First-principles data

Calculations on an O vacancy adjacent to Hf incorporated on the Y sublattice in cubic Y2O3 (Ia-3) (charge -1, on the Y site with 6 O at 2.25 to 2.33 Å, atom: Y with 5 O at 2.26 to 2.33 Å, 2.3 Å from the defect) with r²SCAN ΔSCF (remark: such values missed their lab check, which had only other elements) yield an initial-state part of the Y 3d shift (relative to the same site in the perfect crystal) of -0.13 eV.

With r²SCAN ΔSCF, we obtain for a F vacancy adjacent to Y incorporated on the Ca sublattice in cubic CaF2 (Fm-3m) (charge 0, atom: Y with 7 F at 2.29 to 2.50 Å, part of the defect) (remark: such values missed their lab check, which had only other elements) an initial-state part of the Y 3d shift (relative to Y on Ca's site at charge +1) of -1.25 eV.